Calculations on RuFe3C4 (space group R3) (-1.5% biaxial strain in the (11-20) plane) with AM05 (remark: doubtful: the k-points may have missed a band edge, or a crossing of bands) yield a theoretical band gap of 0.21 eV.
With PBEsol, we obtain for AsNa₆PSe₈ (space group P4̄) (ε_biax = +0.75% in the (001) plane) a theoretical band gap of 0.60 eV.